Calculated properties

Task: estimate the hybrid DFT (HSE06) result for Ta2HfGe2 [P4/mbm, tetragonal] ([110] axis strained by +2%, remaining dimensions unchanged).
Answer: electronic density of states near the Fermi level (within about 0.2 eV) 0.192 states/eV per atom

Task: estimate the hybrid DFT (HSE06) result for Ti3Ni2Al [P4/mmm].
Answer: electronic density of states near the Fermi level (within about 0.2 eV) 0.682 states/eV per atom